Mg6SeTe5 (R3), +3% biaxial strain in the (10-10) plane by DFT (PBEsol) -> lowest optical phonon at the zone centre (negative if imaginary) 39.48 cm⁻¹